Computed values

A free-standing 0.43 nm diameter [2-1-10] nanowire of Al₃Ir [P6₃/mmc] (4 atoms/cell, cell formula Al₃Ir) was studied in r2SCAN (remark: this method missed its lab check on elements' work functions; magnetic here, unlike the bulk, perhaps spuriously), where its work function equals 3.81 eV.
Within rev-vdW-DF2, an Al/Cu-terminated θ-CuAl₂(101) slab with adsorbed C₂H₅ (slab area 1.41 × 10⁻¹⁴ cm² per cell) is found to have a work function (7.1 per nm²) of 3.96 eV and a mean Bader charge per adsorbate (7.1 per nm²) of -0.66 e.
A free-standing 1.56 nm diameter [2-1-10] nanowire of TaN [P6̄m2] (52 atoms/cell, cell formula Ta₂₆N₂₆) was studied in RPBE on rescaled r2SCAN geometries (remark: this method missed its lab check on elements' work functions), where its work function equals 4.37 eV.
Within r2SCAN, a free-standing 1.76 nm thick (110) film of Os₂Al₃ [I4/mmm] (thickness of 8 atomic planes) (remark: this method missed its lab check on elements' work functions) is found to have a work function of 4.87 eV.
Within rev-vdW-DF2//r2SCAN+rVV10, Ir(100) + 20.4 Cl/nm² (adsorbed on the bare surface) (periodic surface cell, 1.18 nm² in area) (remark: a rebuilt layer, which a real surface needn't reach; r2SCAN+rVV10 missed its lab check on level shifts; r2SCAN+rVV10's magnetism here may be an artefact) is found to have a work function of 7.24 eV and a change in work function from the unmodified surface of 1.44 eV.
Within rev-vdW-DF2, an adlayer of hfac on Al/Cu-terminated η2-CuAl(001) (axes b < c < a) (1.48 nm² cell, hfac: hexafluoroacetylacetonate) is found to have a work function (2.7 per nm²) of 4.98 eV and a mean Bader charge per adsorbate (2.7 per nm²) of -1.49 e.
A free-standing 1.66 nm diameter [10-10] nanowire of MoP [P6̄m2] (84 atoms/cell, cell formula Mo₄₂P₄₂) was studied in PBEsol on rescaled r2SCAN geometries (remark: this method missed its lab check on elements' work functions), where its work function equals 4.38 eV.
A free-standing 2.9 nm thick (100) film of TaC [Fm3̄m] (thickness of 13 atomic planes) was studied in PBEsol on rescaled r2SCAN geometries (remark: this method missed its lab check on elements' work functions), where its work function equals 3.78 eV.
Within r2SCAN, a free-standing 0.86 nm diameter [0001] nanowire of Cu2Al3 [P-3m1] (20 atoms per repeat, as Al12Cu8) (remark: this method missed its lab check on elements' work functions) is found to have a work function of 4.63 eV.
A free-standing 1.14 nm thick (001) film of TaP [I41md] (8 atomic layers, unlike faces with the top one Ta-terminated, with 9 O atoms/nm² adsorbed in an ordered layer on the top face) was studied in PBEsol on rescaled r2SCAN geometries (remark: this method missed its lab check on elements' work functions), where its work function (mean of the top and bottom faces) equals 5.35 eV.
A free-standing 0.83 nm thick (101) film of Al₃Zr [I4/mmm] (D0₂₃, 17 atomic layers, symmetric Al termination, cleaved 0.49 Å above the next Al plane) was studied in r2SCAN (remark: this method missed its lab check on elements' work functions), where its work function equals 4.67 eV.
Within PBEsol on rescaled r2SCAN geometries, a free-standing 1.13 nm thick (110) film of CoSi2 [Fm-3m] (6 atomic layers, with 5 Cl atoms/nm² adsorbed in an ordered layer on the top face) (remark: this method missed its lab check on elements' work functions) is found to have a work function (mean of the top and bottom faces) of 4.92 eV.
A free-standing 2.97 nm thick (112) film of Al₃Ti [I4/mmm] (Al3Ti-type (D0₂₂), slab of 13 atomic layers) was studied in RPBE on rescaled r2SCAN geometries (remark: this method missed its lab check on elements' work functions), where its work function equals 4.02 eV.
Within PBEsol on rescaled r2SCAN geometries, a free-standing 1.14 nm diameter [110] nanowire of PtAl₂ [Fm3̄m] (25 atoms/cell, cell formula Al₁₆Pt₉) (remark: this method missed its lab check on elements' work functions) is found to have a work function of 4.32 eV.
A free-standing 1.17 nm thick (001) film of TaAs [I4₁md] (8-atomic-layer slab, asymmetric termination, ordered F adsorption on the Ta-terminated top side at a coverage of 8.4 × 10¹⁴ atoms/cm²) was studied in r2SCAN (remark: this method missed its lab check on elements' work functions), where its work function (mean of the top and bottom faces) equals 5.74 eV.
W(110) + 10.6 N/nm² (adsorbed on the bare surface) (periodic surface cell, 0.85 nm² in area) was studied in rev-vdW-DF2//r2SCAN+rVV10 (remark: a rebuilt layer, which a real surface needn't reach; r2SCAN+rVV10 missed its lab check on level shifts), where its work function equals 4.87 eV and its change in work function from the unmodified surface equals -0.13 eV.
Within RPBE//r2SCAN+rVV10, Al(100) + 12.6 S/nm² (adsorbed on the bare surface) (periodic surface cell, 1.27 nm² in area) (remark: a rebuilt layer, which a real surface needn't reach; r2SCAN+rVV10 missed its lab check on level shifts) is found to have a work function of 5.01 eV and a change in work function from the unmodified surface of 0.77 eV.
A free-standing 0.71 nm thick (0001) film of WC [P-6m2] (5 atomic layers, both faces W-terminated, with 6.8 O atoms/nm² adsorbed in an ordered layer on the top face) was studied in RPBE on rescaled r2SCAN geometries (remark: this method missed its lab check on elements' work functions), where its work function (mean of the top and bottom faces) equals 4.98 eV.
the pristine Ta(110) surface (periodic surface cell, 0.92 nm² in area) was studied in rev-vdW-DF2//r2SCAN+rVV10, where its work function equals 4.93 eV.
A free-standing 4.28 nm thick (010) film of TiSi₂ [Cmcm] (31 atomic planes, both surfaces ending in Si 1.99 Å above the adjacent Ti plane as cut) was studied in RPBE on rescaled r2SCAN geometries (remark: this method missed its lab check on elements' work functions), where its work function equals 5.04 eV.
A free-standing 0.42 nm thick (111) film of OsSi [Pm-3m] (5 atomic layers, both faces Si-terminated) was studied in PBEsol on rescaled r2SCAN geometries (remark: this method missed its lab check on elements' work functions), where its work function equals 5.30 eV.
Within RPBE//r2SCAN+rVV10, initially bare ZrN(100) after substitution of 7.2 N/nm² by O (periodic surface cell, 0.84 nm² in area) is found to have a work function of 2.46 eV and a change in work function from the unmodified surface of 0.33 eV.
A free-standing 1.18 nm thick (111) film of Mo [Im-3m] (13 atomic layers, with 5.8 Cl atoms/nm² adsorbed in an ordered layer on the top face) was studied in PBEsol on rescaled r2SCAN geometries (remark: this method missed its lab check on elements' work functions), where its work function (mean of the top and bottom faces) equals 4.26 eV.
CH₃C-covered Al/Ru-terminated RuAl(110) (slab area 1.01 × 10⁻¹⁴ cm² per cell) was studied in rev-vdW-DF2 (remark: a forced packing, past saturation; lies above a mixture of thinner and denser layers in rev-vdW-DF2), where its work function (10.9 per nm²) equals 3.26 eV and its mean Bader charge per adsorbate (10.9 per nm²) equals -0.79 e.
Within rev-vdW-DF2//r2SCAN+rVV10, Au(100) + 0.7 F/nm² (adsorbed on the bare surface) (periodic surface cell, 1.34 nm² in area) (remark: r2SCAN+rVV10 missed its lab check on level shifts) is found to have a work function of 5.58 eV and a change in work function from the unmodified surface of 0.27 eV.
Within rev-vdW-DF2//r2SCAN+rVV10, Ag(111) + 10.4 H/nm² (adsorbed on the bare surface) (periodic surface cell, 0.86 nm² in area) (remark: r2SCAN+rVV10 missed its lab check on level shifts) is found to have a work function of 5.01 eV and a change in work function from the unmodified surface of 0.27 eV.